First-principles data

1. Pt3Ag5 (P4/mmm), (110) surface, 4.0 Å film: DFT-PBEsol surface energy γ 1.57 J m-2
2. Nb2Rh3Zn (110) (#123), 6.1 Å film: DFT-HSE06 (remark: doubtful: it includes the strain energy of another functional's geometry) surface energy γ 2.23 J m-2
3. Mg2TaN3 (110) (#15), 5.0 Å film: vdW-DF-C09 (remark: doubtful: it includes the strain energy of another functional's geometry) surface energy γ 1.79 J m-2
4. Pd7Al3 (110) (#12), 3.9 Å film: DFT-r2SCAN surface energy γ 1.71 J m-2
5. Mn4CuS8 (001) (#216), 9.2 Å film: PET-OMat-S (machine-learned potential) (remark: not the ground state) surface energy γ 0.35 J m-2
6. Pd2CuAl3 (11-20) (#164), 6.4 Å film: DFT (LDA) (remark: doubtful: it includes the strain energy of another functional's geometry) surface energy γ 1.48 J m-2
7. HgS (Pmn21), (100) surface, 9.6 Å film: DFT-PBEsol surface energy γ 0.04 J m-2
8. KF (Pm-3m), (110) surface, 9.0 Å film: DFT-r2SCAN surface energy γ 0.38 J m-2
9. TiTaAl2C4 (010) (#12), 6.2 Å film: DFT-PBEsol surface energy γ 2.82 J m-2
10. CsInBr3 (110) (#2), 8.4 Å film: DFT (LDA) (remark: doubtful: it includes the strain energy of another functional's geometry) surface energy γ 0.28 J m-2
11. Ca3Pd2Ag (P4/mmm), (110) surface, 10.0 Å film: DFT-r2SCAN surface energy γ 0.71 J m-2
12. Mg4PtSi2 (R-3m), (11-20) surface, 4.4 Å film: HISS (remark: doubtful: it includes the strain energy of another functional's geometry) surface energy γ 0.87 J m-2
13. Nb4Au (001) (#12), 5.4 Å film: PET-OMat-S (machine-learned potential) surface energy γ 1.84 J m-2
14. WTi2VO8 (100) (#65), 9.8 Å film: DFT-PBEsol (remark: not the ground state) surface energy γ 0.94 J m-2
15. TaPt2 (I4/mmm), (110) surface, 4.8 Å film: DFT-PBEsol surface energy γ 1.99 J m-2
16. Sr2Sc2Bi2S (100) (#139), 12.2 Å film: DFT-PBEsol surface energy γ 0.68 J m-2